{"compound": "GePb2Si", "space_group": "R3m", "method": "DFT-LDA", "cell volume per atom [Å³/atom]": 26.7}
{"compound": "indium antimonide-I", "method": "PET-MAD-S 1.6 (machine-learned potential)", "empirical-model Hv [GPa]": 3.229, "aggregate compressional wave velocity V_P [km s⁻¹]": 3.605, "isotropic aggregate V_S [km s⁻¹]": 1.951, "Θ_D (elastic) [K]": 198.2, "measured": "Knoop hardness 220 kgf/mm² (25 g load, orientation-dependent), longitudinal speed of sound 3.8 km/s, transverse speed of sound 1.91 km/s (293 K), Debye temperature 206 K (zinc blende, average value)"}
{"compound": "Al2AsP", "space_group": "R3m", "method": "DFT (PBE)", "remark": "without LO-TO splitting", "top zone-centre optical mode [cm^-1]": 408}
{"compound": "Ge3Si5", "space_group": "P-43m", "system": "1.5 GPa", "method": "PBE+D2", "cell volume per atom [Å³/atom]": 20.3}
{"compound": "HfVTi2O8", "space_group": "Cmm2", "method": "DFT (PBE)", "net magnetic moment μ [μB per atom]": 0.08}
{"compound": "HfO6Pb2Ti", "space_group": "P4mm", "system": "biaxial ε_∥ = -0.75%, (100) plane", "method": "DFT (PBE)", "remark": "doubtful", "cell parameter along the c axis [Å]": 4.266}
{"compound": "CaO6PbTi2", "space_group": "Pmm2", "method": "DFT (PBEsol)", "ΔE_f [eV atom⁻¹]": -2.77}
{"compound": "MoN2W", "space_group": "P-3m1", "system": "biaxial ε_∥ = +2.4%, (0001) plane", "method": "SevenNet-l3i5 (machine-learned potential)", "energy difference ΔE with respect to the unstrained lattice [meV per atom]": 17.97, "mean biaxial stress (tension positive) [GPa]": 10.60}
{"compound": "Ga2S2Sb2SeTe3", "system": "nanosheet", "method": "DFT-LDA", "electron work function [eV]": 5.31}
{"compound": "HfSSe", "space_group": "C2/m", "system": "+2.25% shear strain between [010] and [001]", "method": "r2SCAN+rVV10", "calculated bandgap [eV]": 0.85}
{"compound": "Cd4HgTe6Zn", "space_group": "Pm", "system": "+2.25% [010] uniaxial strain, lateral dimensions fixed", "method": "DFT (PBEsol)", "energy difference ΔE with respect to the unstrained lattice [meV per atom]": 3.271, "tension-positive uniaxial stress [GPa]": 1.423}
{"compound": "anatase titanium dioxide", "system": "(100) biaxial strain, ε_∥ = +1.6%, ε_⊥ = 0", "method": "r2SCAN meta-GGA", "calculated bandgap [eV]": 2.52, "measured": "unstrained TiO2 (anatase, I41/amd): band gap 3.2 eV (bulk value)"}
{"compound": "Mo3NbTe8", "space_group": "P-6m2", "method": "rev-vdW-DF2", "remark": "doubtful", "cell parameter along the c axis [Å]": 27.93}
{"compound": "Ba3O7Ru2", "space_group": "I4/mmm", "method": "DFT (PBEsol)", "crystal density [g cm⁻³]": 7.106, "average nearest-neighbor distance ⟨d_NN⟩ [Å]": 2.186, "unit-cell parameter a [Å]": 4.001, "cell parameter along the c axis [Å]": 21.20, "average Ba-site bond length (first coordination sphere) [Å]": 2.801}
{"compound": "O9TeW2", "space_group": "P4/mmm", "system": "(001) biaxial strain, ε_∥ = +2%, ε_⊥ = 0", "method": "rev-vdW-DF2", "electronic density of states near the Fermi level (within about 0.4 eV) [states/eV per atom]": 0.171}
{"compound": "wurtzite gallium arsenide", "method": "HSE06 hybrid DFT", "calculated bandgap [eV]": 1.28, "measured": "GaAs (sphalerite, F-43m): band gap 1.43 eV (at Γ)"}